formula  case  theory  result
gas-phase proton-transfer reaction SiCl(CH$_3$)$_3$ + PH$_3$ → CH$_3$SiCl(CH$_3$)PH$_2$ + CH$_4$  -  ωB97X-D3(BJ)  Si-C distance (reacting bond in the first reactant) 1.86 Å; Si-C Mayer bond order (reacting bond in the first reactant) 1.15; Hirshfeld charge on the Si in the first reactant 0.39 e; H-P distance (reacting bond in the second reactant) 1.42 Å; H-P Mayer bond order (reacting bond in the second reactant) 0.98
the transition state of the gas-phase silylation Nb(CH3)3Cl2 + Si2H6 → Nb(SiH3)(CH3)2Cl2 + SiH3CH3  singlet path  ωB97X-D3(BJ)  Si-C distance (forming bond) 2.25 Å; Si-C Mayer bond order (forming bond) 0.49